Sr3CoNb2O9(201) surface (C2/m), top layer Sr2O2 (out of Sr3O3), then CoNb2O6 and, on the other side, top layer SrO (out of Sr3O3), then CoNb2O6 / r2SCAN+U / average surface formation energy 1.08 J m-2 / average tensile surface stress (τ11 + τ22)/2 1.0 N/m